- single Cu adatom at an Bi-substituted close-packed step of Cu(100), with every second edge atom replaced by Bi: RPBE (remark: the adatom is metastable, as it's lower once it enters or rearranges the surface; the added element's arrangement is assumed) energy at the step's foot relative to the terrace -0.253 eV
- a single Ru adatom at an A step (with a square microfacet), with In in every third site of its edge, of Ru(0001): PBEsol (remark: the adatom is metastable, as it's lower once it enters or rearranges the surface; the added element's arrangement is assumed) energy at the step's foot relative to the terrace -1.215 eV